crystal	case	functional	remark	result
clean silicon (100) surface with buckled dimers in a p(2×2) arrangement	etch step CH2F2(g) → CH2F (on 1 Si) + F (on 1 Si) (CH2F2 breaking its C-F bond), 1.18 nm² surface cell	r2SCAN+rVV10	its k-points omit Γ, so the gap may be too wide	calculated gap of the thin slab with its surface states (before the step) 0.44 eV; calculated gap of the thin slab with its surface states (at the transition state) 0.51 eV; calculated gap of the thin slab with its surface states (with the products adsorbed) 0.26 eV
β-Si3N4(0001) with 6.0 OH and 6.0 NH per nm²	etch step (*N)2(*NH)SiF + H2O(g) → (*N)2SiF(OH)···*NH2 (H2O adding across the Si-N back bond (to *NH)), 1.50 nm² cell	HSE06-D3(BJ)//r2SCAN+rVV10	one edge is a state of the slab's back; the surface is metastable, as it has a lower form	calculated gap of the thin slab with its surface states (before the step) 4.99 eV; highest occupied level of the slab (before the step, relative to vacuum) -7.22 eV; lowest unoccupied level of the slab (before the step, relative to vacuum) -2.22 eV; calculated gap of the thin slab with its surface states (at the transition state) 5.03 eV; calculated gap of the thin slab with its surface states (with the products adsorbed) 5.01 eV
a-SiO2 with a surface Si-CH3 concentration of 4.1 × 10¹⁴ cm⁻²	etch step (*O)3Si(CH3) + HF(g) + H2O(g) → (*O)2SiF(CH3) + *OH + H2O(g) (HF breaking the Si-O back bond, with H2O as the proton's relay), Si center with bond distances of 1.62, 1.64 and 1.67 Å to O and 1.85 Å to C before reaction, 1.62 Å bond cleaved, 1.45 nm² simulation cell	r2SCAN+rVV10	one patch of a glass that a learned potential made; one site of one small amorphous model	calculated gap of the thin slab with its surface states (before the step) 6.14 eV; calculated gap of the thin slab with its surface states (at the transition state) 5.97 eV